We ran rev-vdW-DF2 on the reaction Rh(EtCp)(cod)* → Rh(cod)* + (EtCp)* on Rh(211) precovered with 7.9 O per nm² (1.78 nm² cell, cod: 1,5-cyclooctadiene) (remark: this method missed its lab check on clean surfaces' barriers; any barrier to entering the layer is left out) and found that its energy of the transition state relative to the gas-phase reactant is -0.49 eV. We ran rev-vdW-DF2 on the reaction Ru(Me-amd)2(CO)2* → Ru(CH3NC(CH3)NCH2)(Me-amd)(CO)2* + H* on Al-terminated RuAl(100) precovered with 22.3 Ru per nm² (1.61 nm² cell, Me-amd: N,N'-dimethylacetamidinate) (remark: this method missed its lab check on clean surfaces' barriers; the search may have missed a lower arrangement of the layer) and found that its energy of the transition state relative to the gas-phase reactant is -6.16 eV. When HCOOH* → COOH* + H* on Mo(110) already carrying 1.8 × 10¹⁴ CH2CHCHCH2/cm² (1.12 nm² cell) is calculated with RPBE//rev-vdW-DF2 (remark: the layer has a lower arrangement that the search missed; the barrier may be too high, as the path starts above the reactants' lowest state; any barrier to entering the layer is left out), the energy of the transition state relative to the gas-phase reactant is -0.34 eV. When the reaction RuCp2* → Ru(Cp)* + (Cp)* on Ru(10-11) is calculated with optB88-vdW//rev-vdW-DF2 (remark: the same calculation in rev-vdW-DF2 missed its lab check; the saddle is mainly another motion than the bond's breaking), the energy of the transition state relative to the gas-phase reactant is -0.03 eV.